DFT results

monoclinic HfO2 [P21/c], In on Hf's site next to Nb on Hf's site, charge +1, spin 1/2, about C1 symmetry, nucleus: O with 2 Hf at 2.03 to 2.09 Å and 1 In at 2.09 Å, 2.81 Å from the atom with the most spin; r2SCAN on HSE06 geometries (remark: in a test radical the isotropic part was over 25% off the all-electron value); ¹⁷O hyperfine coupling (A_xx + A_yy + A_zz)/3 -5.82 MHz; A_dip(¹⁷O) (A∥ = A_iso + 2A_dip) -6.50 MHz
monoclinic ZrO2 [P21/c], Sr on Zr's site next to Ta on Zr's site, charge 0, spin 1/2, about C1 symmetry, nucleus: O with 1 O at 2.09 Å and 4 Zr at 2.22 to 2.47 Å, 2.09 Å from the atom with the most spin; DD-PBE0 on HSE06 geometries (remark: this charge is never the stable one); ¹⁷O hyperfine coupling (A_xx + A_yy + A_zz)/3 -75.0 MHz; A_dip(¹⁷O) (A∥ = A_iso + 2A_dip) -69.8 MHz; ¹⁷O C_Q -6.51 MHz; atomic spin population (Voronoi partitioning) 0.430 electrons
alpha-quartz SiO2 [P3221], Tc on Si's site, charge -1, spin 2, about C2 symmetry, nucleus: O with 1 Si at 1.58 Å and 1 Tc at 1.96 Å, 1.96 Å from the atom with the most spin, mean of 2 alike; HSE06 hybrid DFT; ¹⁷O hyperfine coupling (A_xx + A_yy + A_zz)/3 -7.04 MHz; A_dip(¹⁷O) (A∥ = A_iso + 2A_dip) -2.24 MHz; ¹⁷O C_Q -3.65 MHz; quadrupole asymmetry parameter 0.49; atomic spin population (Voronoi partitioning) 0.158 electrons; net s-electron spin within the atom's projector augmented-wave sphere 0.004 electrons
zinc oxide ZnO, Cu-Li pair (Cu_Zn–Li_Zn), charge -1, spin 1/2, about Cs symmetry, nucleus: O with 3 Zn at 1.95 to 1.96 Å and 1 Cu at 2.00 Å, 2.0 Å from the atom with the most spin; PBEsol on HSE06 geometries; ¹⁷O hyperfine coupling (A_xx + A_yy + A_zz)/3 -2.22 MHz; A_dip(¹⁷O) (A∥ = A_iso + 2A_dip) -5.85 MHz; atomic spin population (Voronoi partitioning) 0.034 electrons
MgO [Fm-3m], Ga on Mg's site next to Sc on Mg's site, charge +1, spin 1/2, about C2v symmetry, nucleus: O with 1 Ga at 2.02 Å and 5 Mg at 2.11 to 2.15 Å, 2.02 Å from the atom with the most spin, mean of 2 alike; DD-PBE0 on HSE06 geometries (remark: this charge is never the stable one); ¹⁷O hyperfine coupling (A_xx + A_yy + A_zz)/3 -86.7 MHz; A_dip(¹⁷O) (A∥ = A_iso + 2A_dip) -8.79 MHz; ¹⁷O C_Q -1.92 MHz; atomic spin population (Voronoi partitioning) 0.056 electrons
HfSiO4 [I41/amd], Zn on Hf's site, charge -1, spin 1/2, about Cs symmetry, nucleus: O with 1 Si at 1.62 Å, 1 Hf at 2.16 Å and 1 Zn at 2.16 Å, 2.59 Å from the atom with the most spin; DD-PBE0 on HSE06 geometries (remark: this charge is never the stable one); ¹⁷O hyperfine coupling (A_xx + A_yy + A_zz)/3 -11.6 MHz; A_dip(¹⁷O) (A∥ = A_iso + 2A_dip) -3.65 MHz; ¹⁷O C_Q 3.51 MHz; atomic spin population (Voronoi partitioning) 0.019 electrons
hafnium zirconium oxide HfZrO₄ [Pc, no. 7], Cr on the Hf site (Cr_Hf), polar orthorhombic phase, Hf and Zr in alternate (001) planes, charge 0, spin 1, about C1 symmetry, nucleus: O with 1 Cr at 1.97 Å, 2 Zr at 2.15 to 2.28 Å and 1 Hf at 2.40 Å, 1.97 Å from the atom with the most spin; PBEsol on HSE06 geometries; ¹⁷O hyperfine coupling (A_xx + A_yy + A_zz)/3 2.67 MHz; A_dip(¹⁷O) (A∥ = A_iso + 2A_dip) 3.25 MHz; ¹⁷O C_Q -2.80 MHz; atomic spin population (Voronoi partitioning) -0.013 electrons
cubic Y2O3 [Ia-3], N on O's site next to Si on Y's site, charge +3, spin 1/2, on the Y site with 6 O at a mean 2.28 Å, about C1 symmetry, nucleus: O with 3 Y at 2.17 to 2.19 Å, 2.99 Å from the atom with the most spin; HSE06 hybrid DFT; ¹⁷O hyperfine coupling (A_xx + A_yy + A_zz)/3 -6.44 MHz; A_dip(¹⁷O) (A∥ = A_iso + 2A_dip) -4.11 MHz; ¹⁷O C_Q 0.98 MHz; quadrupole asymmetry parameter 0.22; atomic spin population (Voronoi partitioning) 0.024 electrons; net s-electron spin within the atom's projector augmented-wave sphere 0.001 electrons
sinoite (Si₂N₂O), Mn on the Si site (Mn_Si), charge -1, spin 2, about C1 symmetry, nucleus: O with 1 Si at 1.60 Å and 1 Mn at 1.81 Å, 1.81 Å from the atom with the most spin; DD-PBE0 on HSE06 geometries; ¹⁷O hyperfine coupling (A_xx + A_yy + A_zz)/3 -1.81 MHz; A_dip(¹⁷O) (A∥ = A_iso + 2A_dip) 2.56 MHz; ¹⁷O C_Q -3.54 MHz; atomic spin population (Voronoi partitioning) 0.072 electrons
α-Al₂O₃ [R-3c, no. 167], C-Y pair (C_O–Y_Al), charge +3, spin 1/2, about C1 symmetry, nucleus: O with 3 Al at 1.81 to 1.92 Å and 1 Y at 2.48 Å, 2.6 Å from the atom with the most spin; r2SCAN on HSE06 geometries (remark: in a test radical the isotropic part was over 25% off the all-electron value); ¹⁷O hyperfine coupling (A_xx + A_yy + A_zz)/3 -9.78 MHz; A_dip(¹⁷O) (A∥ = A_iso + 2A_dip) -3.99 MHz
rutile (TiO₂), vanadium on the Ti site, charge 0, spin 1/2, about C2v symmetry, nucleus: O with 3 Ti at 1.93 to 2.00 Å, 5.45 Å from the atom with the most spin, mean of 4 alike; r2SCAN on HSE06 geometries (remark: its structure isn't quite that of the measured centre; in a test radical the isotropic part was over 25% off the all-electron value); ¹⁷O hyperfine coupling (A_xx + A_yy + A_zz)/3 -1.24 MHz; A_dip(¹⁷O) (A∥ = A_iso + 2A_dip) 0.00 MHz
β-Ga₂O₃, Li-N pair (Li_Ga–N_O), charge +2, spin 1/2, on the Ga site with 4 O at a mean 1.84 Å and the O site with 3 Ga at a mean 1.87 Å, about C1 symmetry, nucleus: O with 1 N at 1.34 Å, 1 Li at 1.88 Å and 1 Ga at 2.15 Å, 1.34 Å from the atom with the most spin; r2SCAN on HSE06 geometries (remark: in a test radical the isotropic part was over 25% off the all-electron value); ¹⁷O hyperfine coupling (A_xx + A_yy + A_zz)/3 -28.1 MHz; A_dip(¹⁷O) (A∥ = A_iso + 2A_dip) -34.4 MHz
rutile GeO₂ [P4₂/mnm, no. 136], Hg on the Ge site (Hg_Ge), charge 0, spin 1, about D2h symmetry, nucleus: O with 3 Ge at 1.87 to 1.91 Å, 4.45 Å from the atom with the most spin, mean of 8 alike; DD-PBE0 on HSE06 geometries; ¹⁷O hyperfine coupling (A_xx + A_yy + A_zz)/3 -1.14 MHz; A_dip(¹⁷O) (A∥ = A_iso + 2A_dip) -1.21 MHz; ¹⁷O C_Q 7.99 MHz; atomic spin population (Voronoi partitioning) 0.012 electrons
hexagonal La₂O₃, F-Sr pair (F_O–Sr_La), charge +1, spin 1/2, on the O site with 6 La at a mean 2.73 Å, about C1 symmetry, nucleus: O with 4 La at 2.36 to 2.52 Å, 2.98 Å from the atom with the most spin; HSE06 hybrid DFT (remark: a lower, rearranged state exists); ¹⁷O hyperfine coupling (A_xx + A_yy + A_zz)/3 -6.06 MHz; A_dip(¹⁷O) (A∥ = A_iso + 2A_dip) -8.58 MHz; ¹⁷O C_Q -1.44 MHz; quadrupole asymmetry parameter 0.36; atomic spin population (Voronoi partitioning) 0.048 electrons; net s-electron spin within the atom's projector augmented-wave sphere 0.001 electrons
ZrSiO4 [I41/amd], N on O's site next to N on O's site, charge +1, spin 1/2, about C1 symmetry, nucleus: O with 1 Si at 1.61 Å and 2 Zr at 2.15 to 2.31 Å, 2.83 Å from the atom with the most spin; DD-PBE0 on HSE06 geometries (remark: a lower, rearranged state exists); ¹⁷O hyperfine coupling (A_xx + A_yy + A_zz)/3 -3.53 MHz; A_dip(¹⁷O) (A∥ = A_iso + 2A_dip) -2.71 MHz; ¹⁷O C_Q -2.79 MHz; atomic spin population (Voronoi partitioning) 0.014 electrons
rutile SnO2 [P42/mnm], Ga on Sn's site next to Nb on Sn's site, charge +1, spin 1/2, about Cs symmetry, nucleus: O with 1 Ga at 1.96 Å and 2 Sn at 2.09 to 2.10 Å, 2.78 Å from the atom with the most spin, mean of 2 alike; PBEsol on HSE06 geometries; ¹⁷O hyperfine coupling (A_xx + A_yy + A_zz)/3 -1.68 MHz; A_dip(¹⁷O) (A∥ = A_iso + 2A_dip) -8.07 MHz; ¹⁷O C_Q 5.99 MHz; atomic spin population (Voronoi partitioning) 0.051 electrons